DFT results

enargite-type Cu3SbS4 (110) surface, terminated by CuS over S; r2SCAN meta-GGA; surface formation energy: 0.25 J/m^2
SrCaAuBi (331) surface in F-43m, terminated by a half-occupied layer of Au over Sr, from the bulk band edges; HSE06 hybrid DFT; ionization energy: 3.01 eV
InSbO4 in P21/c, W_Sb; r²SCAN with HSE06 band edges; (0/+) charge transition level above the VBM: 2.71 eV; (0/+) charge transition level below the CBM: 0.02 eV
Ba2(BO3)Br in P-3m1, V_Br; r²SCAN with HSE06 band edges; zero-phonon line for hole capture in charge state 0: 3.13 eV; relaxation energy for hole capture in charge state 0: 0.71 eV; avg. phonon energy (h⁺ capture at q = 0): 35 meV; lower limit on the Huang–Rhys factor for hole capture by a center of charge 0: 20.0; crossing-point barrier for nonradiative multiphonon hole capture by the center in charge state 0: 2.08 eV; peak photon energy emitted if hole capture by the 0 charge state is radiative: 2.42 eV
GaAs, Ta_i, defect formation energy minimized over growth conditions; r²SCAN with HSE06 band edges; formation energy for EF in the middle of the band gap: 4.45 eV
Ba2CaF6 in Immm, Li_Ca, defect formation energy minimized over growth conditions; r²SCAN with HSE06 band edges (remark: further charges may be stable); formation energy for EF in the middle of the band gap: -0.69 eV
y-Y2Si2O7, Mg_Y, defect formation energy minimized over growth conditions; r²SCAN with HSE06 band edges (remark: further charges may be stable); defect formation energy at the valence band maximum (q = 0): 2.16 eV; defect formation energy at the valence band maximum (q = -1): 4.00 eV
KTlO in C2/m, (100) surface, ending in K over Tl; r2SCAN meta-GGA; cleavage energy Ecl: 21.0 meV/Å^2; direction-averaged surface stress (tensile positive): 0.1 N/m
BN, interstitial Ag diffusion, zinc-blende, q = 0, unpaired electrons: 1; RPA+ on HSE06's orbitals (remark: The program warned of lost_moment; this method missed its lab check); E_mig for diffusion in three dimensions: 2.78 eV
AuSn in P21/m, (100) surface, ending in Au over Sn; r2SCAN meta-GGA; direction-averaged surface stress (tensile positive): 0.8 N/m
GaN, Mg_Ga-Zn_Ga complex; HSE06 hybrid DFT; complex binding energy (isolated defects minus complex) for Fermi level at the valence band maximum: 0.26 eV; complex binding energy (isolated defects minus complex) for Fermi level in the middle of the gap: -0.50 eV; complex binding energy (isolated defects minus complex) for Fermi level at the conduction band minimum: -0.50 eV; complex binding energy (isolated defects minus complex) for neutral defects: 0.26 eV
Al2Si2O7 in C2/c, Nd on Al's site; HSE06 hybrid DFT (remark: 4f levels left out); (0/+) charge transition level above the VBM: 0.80 eV; (0/+) charge transition level below the CBM: 6.38 eV; (2-/0) charge transition level above the VBM: 6.31 eV; (2-/0) charge transition level below the CBM: 0.88 eV